DFT results

compound; case; functional; remark; ⁵⁹Co NQCC [MHz]
GaN; Co-on-Ga substitution, charge +1, spin 5/2, about C3v symmetry, nucleus: Co with 4 N at 1.90 to 1.91 Å, part of the defect and with the most spin; r2SCAN on HSE06 geometries; not checked against measurements; 3.84